With HISS, we obtain for an O vacancy near the SiO$_{2}$/4H-SiC(11-20) interface (distance to interface 2 = 0.6 Å, in a-SiO$_{2}$, nearest neighbors 1 × C, 1 × Si) (remark: one site in one model; one charge is only metastable; the same calculation in HSE06 missed its lab check) an E(+2/+1) − E$_{V}$ in terms of the 4H-SiC valence band edge of -0.34 eV.